Calculated properties

F diffusion along the Σ17 (530)[001] symmetric tilt grain boundary in bcc Mo was studied in RPBE (remark: the same calculation in r2SCAN missed its lab check), where its F interstitial migration barrier along [001] equals 0.68 eV and its F interstitial migration barrier along [3$\bar{5}$0] equals 1.39 eV.